{"formula": "amorphous Cu₅₀Ta₅₀ with one Cu atom replaced by In", "case": "site-averaged", "xc": "PBEsol on r2SCAN geometries", "remark": "not checked against measurements; a learned potential made the glass; only 1 site gave a value; sites were chosen for an easy hop of the host's atom", "binding energy to a neighbouring Cu vacancy (positive if they attract) [eV]": -0.10, "barrier to hop into a neighbouring Cu vacancy [eV]": 0.79}
{"formula": "amorphous Cu₅₀Ta₅₀ with one Cu atom replaced by Zr", "case": "site-averaged", "xc": "RPBE on r2SCAN geometries", "remark": "not checked against measurements; a learned potential made the glass; only 1 site gave a value; sites were chosen for an easy hop of the host's atom", "binding energy to a neighbouring Cu vacancy (positive if they attract) [eV]": 0.00, "barrier to hop into a neighbouring Cu vacancy [eV]": 0.37}